Computed values

- rhombohedral Na1 P4 Si2 Ta1 (No. 160): DFT-r2SCAN net magnetic moment 0.00 μB/atom
- triclinic Ba7 Ca8 Ni1 O32 (No. 1): PBE0 net magnetic moment 0.00 μB/atom
- AgBi4Te3 (R-3m): r2SCAN+D4 net magnetic moment 0.00 μB/atom
- monoclinic O4 P1 Sn1 (No. 12): DFT-HSE06 net magnetic moment 0.00 μB/atom
- tetragonal Bi1 O4 Y1 (No. 125): DFT-HSE06 net magnetic moment 0.00 μB/atom
- hexagonal Pd7 Ru1 (No. 194): DFT-r2SCAN net magnetic moment 0.69 μB/atom
- trigonal Cu5 O3 Tl1 (No. 164): r2SCAN+U+rVV10 net magnetic moment 0.00 μB/atom
- AlZrTe (P4/nmm): DFT-r2SCAN net magnetic moment 0.00 μB/atom